Relaxed structures from a DFT study of interstitial H in amorphous In-Ga-Mg oxide (In:Ga:Mg = 1:1:1)

They can include metastable forms and reference structures, such as a clean host or a free molecule. Learned potentials proposed many of the starting structures, and made any amorphous part.

A periodic cell (Ga22HIn22Mg22O88, charge +1), relaxed in r2SCAN:
155
Lattice="12.5103 0 0 0 12.5103 0 0 0 12.5103" pbc="T T T"
O 6.92 7.127 0.147
O 2.7 12.162 0.107
O 12.415 4.811 0.246
Ga 11.98 3.045 0.341
O 10.14 2.829 0.4
O 2.311 2.929 0.41
O 10.145 8.629 0.516
Ga 9.052 10.183 0.502
Mg 6.833 2.168 0.635
O 7.272 4.238 0.635
H 12.46 11.223 0.632
O 5.78 0.336 0.818
Mg 9.328 1.042 1.029
In 2.807 8.105 1.107
O 0.448 7.915 1.158
In 5.739 10.747 1.217
O 9.789 11.678 1.228
O 4.883 8.687 1.294
O 5.101 2.898 1.366
O 9.722 6.07 1.408
O 7.508 9.771 1.393
O 0.073 11.674 1.512
Mg 0.357 5.963 1.832
O 0.049 2.14 1.872
In 9.154 4.144 1.862
Mg 6.755 8.006 1.926
Mg 1.895 11.937 2.006
O 8.13 2.137 2.132
O 2.394 6.371 2.055
In 6 4.751 2.217
O 2.215 9.788 2.211
Mg 1.818 2.822 2.289
In 4.688 1.086 2.389
Mg 10.264 7.738 2.425
Ga 11.071 11.353 2.502
O 2.709 1.153 2.873
O 4.727 11.377 2.968
Mg 0.473 8.76 3.059
O 6.003 6.673 3.17
O 8.471 7.944 3.272
O 11.18 9.688 3.261
Ga 11.613 1.98 3.438
O 10.541 3.469 3.403
O 11.888 6.949 3.425
O 1.459 4.344 3.51
O 4.357 4.466 3.492
O 7.709 4.561 3.493
O 10.751 0.316 3.594
Ga 2.86 5.556 3.587
Ga 3.342 10.236 3.589
O 7.638 12.441 3.749
Ga 7.561 1.808 3.813
O 5.708 1.977 4.038
Ga 7.904 6.324 4.035
O 2.027 11.461 4.2
Mg 6.079 11.613 4.484
O 3.925 9.036 4.762
Ga 4.815 3.369 4.879
Mg 8.02 9.015 4.903
In 2.813 0.72 5.035
O 0.129 1.997 4.987
O 0.932 9.066 5.028
O 9.463 5.927 5.141
Ga 11.317 6.453 5.098
In 5.135 7.281 5.065
In 9.221 12.374 5.072
O 8.627 2.163 5.249
O 3.144 6.444 5.16
In 9.879 3.871 5.332
Mg 11.261 9.545 5.274
O 6.479 10.011 5.446
O 3.173 2.688 5.477
In 1.114 3.776 5.505
O 7.167 7.18 5.539
O 4.569 12.176 5.632
O 9.336 10.345 5.778
Ga 1.258 10.814 5.842
O 11.871 4.864 5.879
O 11.099 7.862 6.261
In 2.394 8.14 6.279
O 12.007 11.083 6.274
O 5.363 4.065 6.44
Mg 4.652 10.021 6.404
Mg 12.185 0.952 6.618
O 1.558 0.211 6.653
O 7.339 0.152 6.687
O 10.238 0.523 6.776
Mg 8.623 6.784 6.877
O 2.657 10.259 6.971
Ga 5.561 0.221 7.132
O 4.595 8.001 7.066
Mg 7.488 10.553 7.124
O 2.124 4.257 7.261
Mg 3.736 3.178 7.42
O 9.645 3.602 7.383
In 8.642 1.726 7.561
In 10.46 11.131 7.716
O 7.957 8.538 7.762
O 1.271 7.379 7.929
O 5.581 10.964 7.886
O 4.27 1.241 7.984
Ga 6.363 4.203 8.021
O 7.275 5.788 8.11
O 12.063 2.343 8.211
O 9.958 6.205 8.175
Ga 1.571 5.546 8.338
In 11.602 7.436 8.299
In 2.641 12.086 8.312
O 6.9 2.507 8.417
Ga 11.122 3.981 8.425
In 6.138 7.642 8.407
O 8.609 11.09 8.682
O 12.382 5.287 8.932
O 4.725 3.99 9.047
O 10.965 9.368 9.003
O 11.587 11.988 9.351
Mg 5.361 1.918 9.544
Ga 8.857 5.669 9.545
O 9.495 1.447 9.551
O 1.501 0.675 9.697
Ga 12.182 1.218 9.656
In 8.716 9.142 9.675
O 1.455 9.872 9.664
Ga 5.536 10.885 9.745
O 2.487 5.963 9.879
O 6.358 9.211 9.931
O 3.763 11.536 9.928
Ga 12.236 10.393 10.012
Mg 1.736 7.862 10.051
O 6.222 0.08 10.169
O 10.41 4.394 10.189
Ga 4.166 5.367 10.158
O 5.418 6.722 10.196
O 7.749 4.487 10.441
In 8.326 12.408 10.376
O 8.917 7.241 10.554
O 12.337 7.441 10.775
Mg 12.004 5.468 10.947
In 9.087 2.955 10.98
O 4.178 1.904 11.175
In 2.594 10.492 11.333
O 8.744 10.545 11.265
O 12.428 1.97 11.369
Mg 4.738 0.054 11.646
In 1.98 1.371 11.568
O 3.043 8.424 11.556
Mg 6.576 5.417 11.698
In 5.415 8.336 11.675
O 12.379 10.237 11.836
O 5.014 10.529 11.78
O 4.62 4.889 11.891
O 8.136 1.319 11.959
Ga 11.927 8.502 12.28
Ga 4.023 3.282 12.433
Mg 8.904 7.081 12.485

A periodic cell (Ga22HIn22Mg22O88, charge +1), relaxed in HSE06:
155
Lattice="12.5103 0 0 0 12.5103 0 0 0 12.5103" pbc="T T T"
O 6.9 7.121 0.142
O 2.692 12.137 0.083
O 12.414 4.798 0.234
Ga 11.982 3.031 0.335
O 10.14 2.82 0.39
O 2.331 2.906 0.411
O 10.099 8.606 0.543
Ga 9.045 10.18 0.503
Mg 6.837 2.172 0.649
H 12.421 11.22 0.622
O 7.259 4.237 0.654
O 5.778 0.325 0.827
Mg 9.315 1.038 1.023
In 2.806 8.108 1.122
O 0.443 7.936 1.152
In 5.723 10.737 1.211
O 9.767 11.675 1.246
O 4.879 8.685 1.282
O 5.102 2.893 1.37
O 9.704 6.05 1.403
O 7.488 9.774 1.382
O 0.067 11.665 1.498
Mg 0.351 5.989 1.795
O 0.044 2.152 1.881
In 9.153 4.133 1.863
Mg 6.749 8.007 1.919
Mg 1.892 11.918 1.983
O 8.133 2.132 2.139
O 2.377 6.384 2.065
In 6.01 4.748 2.236
O 2.224 9.786 2.22
Mg 1.821 2.808 2.287
In 4.694 1.085 2.386
Mg 10.244 7.717 2.42
Ga 11.07 11.36 2.5
O 2.719 1.134 2.861
O 4.73 11.371 2.962
Mg 0.459 8.76 3.062
O 6.005 6.678 3.169
O 8.468 7.945 3.278
O 11.189 9.706 3.273
Ga 11.603 1.981 3.441
O 10.519 3.456 3.407
O 11.873 6.949 3.405
O 1.497 4.322 3.522
O 4.368 4.479 3.494
O 7.714 4.574 3.488
O 10.752 0.314 3.602
Ga 2.864 5.561 3.586
Ga 3.34 10.245 3.598
Ga 7.57 1.809 3.824
O 7.645 12.45 3.782
O 5.714 1.99 4.02
Ga 7.9 6.33 4.039
O 2.034 11.463 4.21
Mg 6.084 11.596 4.469
O 3.942 9.058 4.77
Ga 4.805 3.364 4.869
Mg 8.031 9.017 4.907
In 2.825 0.714 5.023
O 0.109 2.011 4.994
O 0.957 9.069 5.033
O 9.454 5.928 5.149
O 3.16 6.478 5.139
Ga 11.306 6.457 5.078
In 5.14 7.306 5.056
In 9.23 12.376 5.085
O 8.629 2.181 5.257
In 9.886 3.881 5.334
Mg 11.263 9.558 5.277
O 6.497 10.015 5.446
O 3.175 2.673 5.471
In 1.104 3.774 5.497
O 7.16 7.185 5.537
O 4.588 12.193 5.619
O 11.872 4.869 5.834
O 9.344 10.352 5.782
Ga 1.267 10.814 5.851
O 11.117 7.864 6.239
In 2.407 8.15 6.288
O 12.018 11.08 6.284
O 5.351 4.059 6.428
Mg 4.666 10.024 6.409
O 1.568 0.223 6.64
Mg 12.187 0.954 6.615
O 7.366 0.167 6.708
O 10.243 0.524 6.78
Mg 8.598 6.782 6.888
O 2.661 10.275 6.989
Ga 5.588 0.226 7.112
O 4.603 8.009 7.062
Mg 7.512 10.557 7.121
O 2.113 4.267 7.242
Mg 3.729 3.19 7.405
O 9.676 3.599 7.378
In 8.647 1.742 7.56
In 10.482 11.145 7.728
O 7.941 8.538 7.78
O 1.263 7.376 7.919
O 5.609 10.975 7.867
O 4.293 1.245 7.965
Ga 6.343 4.21 8.003
O 7.257 5.789 8.118
O 12.071 2.328 8.227
O 9.94 6.244 8.187
Ga 1.559 5.548 8.332
In 11.599 7.443 8.265
In 2.684 12.152 8.282
O 6.901 2.529 8.407
Ga 11.13 3.951 8.448
In 6.129 7.647 8.413
O 8.636 11.079 8.689
O 12.369 5.288 8.917
O 4.711 3.997 9.032
O 10.973 9.365 8.988
O 11.645 11.988 9.336
O 9.445 1.445 9.549
Mg 5.368 1.926 9.53
Ga 8.858 5.684 9.556
O 1.565 0.722 9.682
Ga 12.249 1.205 9.659
In 8.725 9.141 9.674
Ga 5.549 10.887 9.717
O 1.43 9.825 9.793
O 2.474 5.951 9.874
O 6.334 9.211 9.936
O 3.781 11.521 9.877
Ga 12.211 10.38 10.049
Mg 1.707 7.833 10.116
O 6.232 0.072 10.162
O 10.412 4.38 10.187
Ga 4.156 5.367 10.152
O 5.397 6.727 10.186
In 8.324 12.401 10.381
O 7.771 4.502 10.469
O 8.907 7.254 10.564
O 12.316 7.424 10.81
Mg 11.989 5.465 10.943
In 9.081 2.95 10.977
O 4.201 1.897 11.173
In 2.7 10.472 11.313
O 8.717 10.541 11.268
O 12.458 1.94 11.38
Mg 4.78 0.063 11.637
In 2.006 1.355 11.577
O 3.066 8.397 11.582
Mg 6.57 5.403 11.709
In 5.411 8.322 11.673
O 4.99 10.535 11.778
O 4.619 4.873 11.871
O 12.152 10.25 11.857
O 8.127 1.323 11.959
Ga 11.879 8.498 12.293
Ga 4.036 3.271 12.433
Mg 8.881 7.069 12.491

A periodic cell (Ga22In22Mg22O88), relaxed in r2SCAN:
154
Lattice="12.5103 0 0 0 12.5103 0 0 0 12.5103" pbc="T T T"
O 6.991 7.2 0.105
O 2.599 12.17 0.17
O 12.429 4.841 0.258
O 2.295 2.935 0.413
O 10.143 2.865 0.42
Ga 11.985 3.075 0.354
O 10.222 8.666 0.517
Ga 9.105 10.207 0.54
Mg 6.819 2.172 0.647
O 7.229 4.251 0.673
O 5.778 0.353 0.804
Mg 9.352 1.079 1.043
O 0.553 7.975 1.149
In 2.9 8.076 1.087
O 9.897 11.737 1.135
In 5.864 10.763 1.225
O 4.968 8.7 1.25
O 5.069 2.885 1.381
O 9.736 6.082 1.367
O 7.646 9.833 1.645
Mg 0.363 6.047 1.833
O 0.035 2.073 1.858
In 9.128 4.183 1.872
Mg 6.759 7.965 1.931
O 2.453 6.318 1.988
O 8.122 2.145 2.131
O 2.434 9.805 2.138
Mg 1.732 11.88 2.069
Mg 1.805 2.792 2.294
In 5.961 4.725 2.258
O 0.097 10.951 2.332
In 4.638 1.053 2.366
Mg 10.167 7.731 2.461
Ga 10.911 11.321 2.619
O 2.678 1.132 2.905
Mg 0.563 9.104 2.878
O 4.858 11.405 2.978
O 5.893 6.653 3.127
O 8.341 7.826 3.269
Ga 11.595 2.006 3.444
O 10.547 3.513 3.397
O 11.837 7.044 3.376
O 10.333 9.738 3.45
O 1.448 4.334 3.488
O 4.337 4.414 3.547
O 7.689 4.54 3.502
Ga 3.482 10.269 3.549
O 10.633 0.416 3.562
Ga 2.86 5.536 3.556
Ga 7.57 1.81 3.809
O 7.719 12.425 3.764
O 5.705 1.915 4.037
Ga 7.811 6.287 4.131
Mg 8.336 9.595 4.195
O 2.17 11.441 4.227
Mg 6.135 11.678 4.526
O 3.934 9.017 4.733
Ga 4.821 3.305 4.908
O 0.848 9.13 4.913
O 0.092 2.022 5.011
In 2.879 0.683 5.101
O 9.463 5.96 5.136
O 3.074 6.442 5.13
Ga 11.315 6.509 5.052
In 5.101 7.256 5.053
In 9.253 12.506 5.158
O 8.616 2.207 5.26
In 9.902 3.911 5.341
Mg 11.203 9.572 5.282
O 6.624 9.966 5.259
O 3.16 2.661 5.5
In 1.121 3.792 5.494
O 6.952 6.725 5.691
O 4.613 12.115 5.671
O 11.896 4.92 5.827
Ga 1.239 10.829 5.77
O 9.333 10.482 5.885
In 2.326 8.155 6.177
O 11.129 7.888 6.256
O 12 11.122 6.253
Mg 4.679 9.992 6.358
O 5.369 3.935 6.49
O 1.582 0.176 6.696
O 7.34 0.194 6.706
Mg 12.228 0.973 6.659
Mg 8.586 6.811 6.846
O 10.277 0.603 6.857
O 2.631 10.203 6.896
Mg 7.558 10.41 7.011
O 4.569 8.012 7.053
Ga 5.57 0.171 7.198
O 2.128 4.252 7.263
O 9.7 3.594 7.388
Mg 3.721 3.121 7.452
In 8.64 1.759 7.618
In 10.431 11.16 7.717
O 7.946 8.498 7.759
O 1.268 7.397 7.883
O 5.613 10.89 7.863
O 4.308 1.231 8.006
Ga 6.352 4.202 8.045
O 9.944 6.199 8.142
O 7.283 5.766 8.213
O 12.117 2.35 8.262
Ga 1.585 5.573 8.308
In 11.585 7.427 8.275
In 6.115 7.61 8.368
In 2.496 11.828 8.395
Ga 11.153 3.973 8.458
O 6.966 2.564 8.558
O 8.577 11.077 8.699
O 12.397 5.316 8.921
O 10.953 9.365 8.981
O 4.709 3.987 9.069
O 11.534 11.979 9.373
Ga 8.863 5.693 9.541
O 1.466 9.967 9.498
O 9.535 1.439 9.598
Mg 5.361 1.91 9.559
Ga 12.141 1.2 9.696
In 8.678 9.147 9.671
Ga 5.542 10.859 9.736
O 1.449 0.57 9.755
O 2.502 6.004 9.848
O 6.364 9.18 9.881
Mg 1.774 7.912 9.983
Ga 12.226 10.376 9.951
O 3.744 11.447 10
O 6.212 0.081 10.12
O 10.454 4.393 10.197
Ga 4.165 5.375 10.168
O 5.409 6.731 10.21
In 8.311 12.402 10.397
O 9.02 7.273 10.529
O 7.821 4.552 10.555
O 12.392 7.482 10.772
Mg 12.028 5.506 10.949
In 9.104 2.971 10.997
O 4.162 1.88 11.192
O 8.647 10.52 11.322
O 12.425 1.992 11.384
In 2.362 10.526 11.397
O 3.03 8.513 11.53
Mg 4.739 0.01 11.633
In 1.972 1.37 11.574
In 5.444 8.382 11.643
Mg 6.578 5.454 11.742
O 0.081 10.236 11.753
O 5.218 10.558 11.784
O 4.612 4.887 11.9
O 8.136 1.332 11.969
Ga 12.012 8.558 12.288
Ga 4.011 3.277 12.439
Mg 8.965 7.108 12.445

A periodic cell (Ga22In22Mg22O88), relaxed in HSE06:
154
Lattice="12.5103 0 0 0 12.5103 0 0 0 12.5103" pbc="T T T"
O 6.976 7.196 0.097
O 12.426 4.835 0.248
O 2.579 12.146 0.163
O 2.311 2.916 0.422
O 10.142 2.863 0.41
Ga 11.985 3.069 0.352
O 10.217 8.673 0.515
Ga 9.104 10.217 0.529
Mg 6.82 2.172 0.659
O 7.22 4.247 0.687
O 5.766 0.347 0.811
Mg 9.341 1.081 1.031
In 2.89 8.084 1.091
O 0.55 7.991 1.153
O 4.956 8.691 1.231
In 5.844 10.756 1.215
O 9.887 11.74 1.154
O 5.071 2.884 1.386
O 9.716 6.081 1.36
O 7.624 9.827 1.585
Mg 0.359 6.068 1.806
O 0.029 2.088 1.871
In 9.13 4.182 1.867
Mg 6.756 7.968 1.92
O 2.44 6.334 1.993
O 8.126 2.142 2.136
Mg 1.739 11.861 2.071
O 2.439 9.798 2.157
Mg 1.809 2.772 2.3
In 5.973 4.723 2.272
O 0.096 10.957 2.344
In 4.648 1.055 2.374
Mg 10.159 7.732 2.448
Ga 10.909 11.324 2.631
O 2.694 1.115 2.907
Mg 0.564 9.112 2.881
O 4.864 11.394 2.972
O 5.903 6.657 3.122
O 8.342 7.84 3.268
O 10.527 3.498 3.401
O 11.821 7.038 3.354
Ga 11.586 2.002 3.453
O 1.483 4.311 3.5
O 7.7 4.556 3.489
Ga 2.863 5.538 3.549
O 10.336 9.745 3.466
O 10.642 0.405 3.593
O 4.352 4.434 3.552
Ga 3.486 10.271 3.562
Ga 7.576 1.818 3.817
O 7.719 12.442 3.792
O 5.711 1.938 4.024
Ga 7.815 6.297 4.124
Mg 8.363 9.571 4.248
O 2.18 11.442 4.24
Mg 6.144 11.652 4.512
O 3.96 9.027 4.739
Ga 4.81 3.306 4.905
O 0.865 9.126 4.915
O 0.08 2.029 5.021
Ga 11.304 6.508 5.029
In 5.105 7.259 5.047
In 2.893 0.671 5.117
O 9.456 5.96 5.141
O 3.087 6.469 5.108
In 9.248 0.001 5.175
O 8.617 2.223 5.266
In 9.908 3.919 5.342
Mg 11.212 9.577 5.289
O 6.65 9.968 5.27
O 3.163 2.644 5.495
In 1.112 3.787 5.486
O 6.95 6.729 5.678
O 4.634 12.12 5.659
O 11.897 4.923 5.782
Ga 1.243 10.821 5.77
O 9.345 10.492 5.899
O 11.141 7.884 6.232
In 2.338 8.155 6.177
O 12.011 11.111 6.27
Mg 4.695 9.986 6.362
O 5.354 3.951 6.48
O 1.59 0.164 6.704
O 7.357 0.211 6.733
Mg 12.229 0.968 6.66
O 10.277 0.605 6.861
Mg 8.558 6.807 6.855
O 2.635 10.195 6.895
O 4.58 8.011 7.049
Mg 7.566 10.418 7.023
Ga 5.581 0.174 7.189
O 2.115 4.253 7.246
Mg 3.716 3.127 7.443
O 9.733 3.587 7.381
In 8.638 1.778 7.619
In 10.437 11.174 7.723
O 7.928 8.499 7.769
O 1.26 7.387 7.866
O 5.621 10.898 7.858
O 4.336 1.25 7.986
Ga 6.327 4.214 8.034
O 7.259 5.775 8.225
O 9.921 6.232 8.151
In 11.578 7.426 8.237
O 12.129 2.327 8.286
Ga 1.571 5.568 8.302
In 6.104 7.622 8.379
In 2.472 11.788 8.401
Ga 11.161 3.936 8.485
O 6.966 2.594 8.554
O 8.593 11.07 8.702
O 12.38 5.314 8.904
O 10.964 9.358 8.963
O 4.692 4.002 9.058
O 11.554 11.978 9.372
Mg 5.361 1.914 9.545
Ga 8.852 5.715 9.546
O 1.462 9.965 9.496
O 9.478 1.444 9.593
Ga 12.2 1.178 9.709
In 8.677 9.152 9.666
Ga 5.536 10.859 9.728
O 1.485 0.557 9.772
O 2.485 5.997 9.841
O 6.36 9.188 9.888
Ga 12.22 10.363 9.945
Mg 1.753 7.897 10.002
O 3.741 11.429 9.983
O 6.21 0.075 10.118
O 10.457 4.377 10.2
Ga 4.152 5.381 10.166
O 5.37 6.756 10.205
In 8.299 12.404 10.393
O 9.007 7.293 10.534
O 7.841 4.574 10.578
O 12.387 7.474 10.789
Mg 12.018 5.507 10.943
In 9.092 2.972 10.995
O 4.167 1.874 11.191
O 8.679 10.537 11.306
O 12.45 1.972 11.397
In 2.362 10.521 11.384
O 3.003 8.518 11.544
Mg 4.756 0.011 11.625
In 1.99 1.355 11.594
In 5.445 8.384 11.642
O 0.08 10.223 11.737
Mg 6.574 5.444 11.757
O 5.206 10.557 11.781
O 4.612 4.872 11.882
O 8.126 1.338 11.968
Ga 12.007 8.558 12.291
Ga 4.021 3.268 12.441
Mg 8.949 7.114 12.445

A periodic cell (Ga22HIn22Mg22O88, charge +1), relaxed in r2SCAN:
155
Lattice="12.5103 0 0 0 12.5103 0 0 0 12.5103" pbc="T T T"
Mg 8.959 7.035 0.025
O 2.719 12.175 0.088
O 12.388 4.739 0.18
O 6.976 7.108 0.199
Ga 11.98 2.977 0.32
O 10.137 2.794 0.414
O 2.332 2.931 0.413
O 10.087 8.626 0.548
Ga 9.017 10.183 0.522
Mg 6.848 2.166 0.65
H 12.439 11.256 0.611
O 7.31 4.266 0.674
O 5.782 0.335 0.83
Mg 9.323 1.01 1.057
O 0.318 7.774 1.132
In 2.799 8.091 1.117
In 5.71 10.74 1.231
O 4.895 8.645 1.286
O 9.781 11.649 1.267
O 5.126 2.909 1.376
O 9.993 6.032 1.404
O 7.482 9.783 1.438
O 0.061 11.75 1.465
Mg 12.078 5.936 1.714
O 0.068 2.158 1.883
In 9.165 4.126 1.871
Mg 6.753 8.007 1.96
Mg 1.893 11.93 1.983
O 2.23 9.855 2.112
O 8.136 2.13 2.15
In 5.999 4.756 2.247
Mg 1.829 2.865 2.302
In 4.687 1.088 2.394
Mg 10.27 7.93 2.501
Ga 11.116 11.325 2.498
O 2.262 7.041 2.734
O 2.707 1.161 2.868
O 4.707 11.361 2.973
Mg 0.632 8.438 3.112
O 6.02 6.672 3.216
O 8.467 7.927 3.285
O 11.238 9.657 3.251
Ga 11.616 1.969 3.433
O 10.573 3.493 3.398
O 4.29 4.544 3.466
O 7.741 4.577 3.485
O 11.756 6.93 3.493
O 10.752 0.305 3.577
O 1.496 4.353 3.566
Ga 3.308 10.187 3.562
Ga 2.785 5.651 3.73
Ga 7.538 1.805 3.826
O 7.607 12.445 3.763
O 5.693 2.047 4.017
Ga 7.896 6.322 4.084
O 2.035 11.44 4.202
Mg 6.065 11.567 4.466
O 3.928 9.035 4.775
Ga 4.763 3.425 4.853
Mg 8.03 9.006 4.93
In 2.828 0.709 5.017
O 0.115 1.986 4.987
In 5.13 7.282 5.109
O 0.962 9.027 5.063
In 9.221 12.359 5.058
O 8.636 2.147 5.238
O 9.429 5.903 5.208
Ga 11.271 6.433 5.179
In 9.876 3.849 5.334
Mg 11.33 9.515 5.261
O 3.199 6.367 5.382
O 3.171 2.681 5.482
In 1.105 3.747 5.538
O 6.493 10.003 5.463
O 7.166 7.19 5.578
O 4.592 12.187 5.629
O 9.356 10.33 5.77
Ga 1.283 10.8 5.843
O 11.852 4.833 5.924
O 11.106 7.864 6.312
In 2.419 8.134 6.342
O 12.029 11.078 6.258
O 5.365 4.069 6.425
Mg 4.66 10.032 6.414
O 1.577 0.215 6.639
Mg 12.189 0.914 6.602
O 7.37 0.147 6.702
O 10.243 0.501 6.765
Mg 8.618 6.776 6.921
O 2.668 10.268 6.999
Ga 5.59 0.231 7.121
O 4.62 8.048 7.111
Mg 7.503 10.552 7.139
O 2.11 4.208 7.302
Mg 3.748 3.171 7.421
O 9.629 3.593 7.385
In 8.66 1.708 7.568
In 10.477 11.107 7.703
O 7.971 8.532 7.797
O 5.603 10.976 7.885
O 4.299 1.244 7.983
Ga 6.368 4.199 8.004
O 1.283 7.373 7.982
O 7.276 5.781 8.139
O 12.055 2.333 8.183
O 9.966 6.195 8.203
In 2.679 12.127 8.296
O 6.911 2.507 8.409
Ga 11.126 3.979 8.393
Ga 1.59 5.532 8.352
In 11.61 7.431 8.354
In 6.15 7.643 8.437
O 8.634 11.075 8.696
O 12.393 5.266 8.925
O 10.967 9.372 9.02
O 4.741 3.995 9.051
O 11.654 11.982 9.305
Mg 5.384 1.921 9.546
Ga 12.222 1.215 9.624
O 9.498 1.42 9.555
Ga 8.87 5.648 9.573
O 1.554 0.746 9.66
In 8.741 9.127 9.702
Ga 5.543 10.884 9.736
O 1.456 9.84 9.757
O 2.5 5.939 9.904
O 3.775 11.532 9.916
O 6.356 9.213 9.958
Ga 12.237 10.393 10.037
Mg 1.726 7.835 10.088
O 6.229 0.072 10.181
O 10.413 4.363 10.172
Ga 4.186 5.361 10.177
O 5.449 6.711 10.235
In 8.329 12.392 10.384
O 7.763 4.468 10.479
O 8.935 7.218 10.594
O 12.296 7.42 10.751
Mg 12.005 5.43 10.909
In 9.103 2.925 10.981
O 4.212 1.913 11.179
O 8.701 10.533 11.287
O 12.433 1.907 11.366
In 2.669 10.471 11.353
Mg 4.754 0.06 11.65
In 2.001 1.375 11.561
O 3.044 8.374 11.588
Mg 6.598 5.42 11.72
In 5.452 8.319 11.704
O 4.983 10.52 11.797
O 4.629 4.902 11.926
O 12.241 10.23 11.856
O 8.139 1.302 11.973
Ga 11.87 8.485 12.271
Ga 4.045 3.277 12.441

A periodic cell (Ga22HIn22Mg22O88, charge +1), relaxed in HSE06:
155
Lattice="12.5103 0 0 0 12.5103 0 0 0 12.5103" pbc="T T T"
Mg 8.944 7.035 0.027
O 2.709 12.154 0.068
O 12.375 4.73 0.168
O 6.965 7.11 0.191
Ga 11.975 2.967 0.314
O 10.132 2.787 0.4
O 2.345 2.914 0.416
Ga 9.012 10.191 0.516
O 10.054 8.622 0.558
H 12.418 11.244 0.608
Mg 6.847 2.173 0.662
O 7.299 4.268 0.691
O 5.773 0.332 0.839
Mg 9.306 1.011 1.043
O 0.281 7.791 1.138
In 2.833 8.103 1.137
In 5.704 10.74 1.229
O 4.909 8.648 1.273
O 9.77 11.655 1.273
O 5.123 2.912 1.383
O 9.978 6.019 1.389
O 7.472 9.794 1.428
O 0.061 11.723 1.463
Mg 12.052 5.957 1.676
O 0.058 2.165 1.888
In 9.165 4.12 1.868
Mg 6.761 8.013 1.952
Mg 1.895 11.913 1.964
O 2.255 9.854 2.123
O 8.135 2.127 2.154
Mg 1.826 2.847 2.3
In 6.013 4.758 2.267
In 4.691 1.092 2.396
Mg 10.27 7.944 2.498
Ga 11.11 11.327 2.498
O 2.253 7.008 2.692
O 2.716 1.143 2.863
O 4.72 11.362 2.972
Mg 0.624 8.421 3.108
O 6.027 6.683 3.211
O 8.474 7.937 3.291
O 11.23 9.665 3.259
Ga 11.609 1.965 3.437
O 10.547 3.47 3.401
O 4.32 4.557 3.484
O 7.754 4.598 3.474
O 11.743 6.925 3.478
O 10.762 0.295 3.592
O 1.543 4.329 3.576
Ga 3.317 10.206 3.575
Ga 2.803 5.651 3.721
Ga 7.551 1.803 3.835
O 7.623 12.449 3.793
O 5.703 2.05 4.006
Ga 7.902 6.336 4.083
O 2.042 11.441 4.213
Mg 6.074 11.566 4.464
O 3.945 9.05 4.775
Ga 4.762 3.412 4.854
Mg 8.039 9.012 4.937
In 2.833 0.702 5.015
O 0.104 1.996 4.994
In 5.14 7.307 5.099
O 0.983 9.024 5.061
In 9.234 12.358 5.071
O 8.637 2.164 5.247
O 9.422 5.903 5.218
Ga 11.261 6.434 5.163
In 9.884 3.856 5.335
Mg 11.334 9.518 5.262
O 3.216 6.404 5.354
O 3.176 2.663 5.48
In 1.1 3.747 5.526
O 6.506 10.012 5.465
O 7.165 7.198 5.572
O 4.604 12.201 5.622
O 9.362 10.338 5.777
Ga 1.288 10.794 5.848
O 11.855 4.835 5.876
O 11.126 7.862 6.297
In 2.429 8.139 6.348
O 12.037 11.066 6.27
O 5.356 4.053 6.424
Mg 4.672 10.03 6.417
O 1.583 0.216 6.635
Mg 12.192 0.918 6.603
O 7.38 0.163 6.72
O 10.246 0.502 6.77
Mg 8.595 6.775 6.93
O 2.672 10.273 7.006
Ga 5.602 0.232 7.113
O 4.629 8.051 7.106
Mg 7.516 10.558 7.141
O 2.103 4.222 7.28
Mg 3.74 3.178 7.413
O 9.662 3.583 7.38
In 8.658 1.722 7.566
In 10.49 11.118 7.71
O 7.954 8.533 7.813
O 5.617 10.983 7.874
O 4.309 1.244 7.975
Ga 6.347 4.205 7.999
O 1.276 7.366 7.972
O 7.255 5.785 8.146
O 12.065 2.312 8.207
O 9.947 6.231 8.216
Ga 1.577 5.531 8.349
In 11.607 7.434 8.329
In 2.703 12.159 8.281
O 6.911 2.527 8.412
Ga 11.132 3.941 8.422
In 6.141 7.649 8.443
O 8.653 11.069 8.699
O 12.379 5.259 8.913
O 4.724 4.001 9.044
O 10.969 9.368 9.005
O 11.685 11.977 9.301
Mg 5.384 1.925 9.539
Ga 12.274 1.194 9.635
O 9.447 1.422 9.553
Ga 8.87 5.666 9.585
O 1.598 0.759 9.662
In 8.747 9.131 9.698
Ga 5.546 10.884 9.72
O 1.436 9.807 9.83
O 2.487 5.931 9.898
O 3.779 11.507 9.884
O 6.337 9.214 9.96
Mg 1.703 7.814 10.131
Ga 12.219 10.379 10.053
O 6.227 0.066 10.175
O 10.41 4.351 10.171
Ga 4.176 5.364 10.175
O 5.424 6.723 10.228
In 8.317 12.39 10.383
O 7.779 4.489 10.502
O 8.93 7.236 10.601
O 12.278 7.41 10.767
Mg 11.989 5.431 10.903
In 9.088 2.925 10.976
O 4.223 1.907 11.182
In 2.715 10.457 11.337
O 8.684 10.538 11.282
O 12.459 1.885 11.375
Mg 4.775 0.062 11.647
In 2.021 1.365 11.571
O 3.049 8.366 11.615
Mg 6.592 5.413 11.733
In 5.458 8.317 11.7
O 4.977 10.525 11.8
O 4.628 4.889 11.91
O 12.117 10.236 11.858
O 8.123 1.31 11.969
Ga 11.837 8.487 12.274
Ga 4.053 3.271 12.444
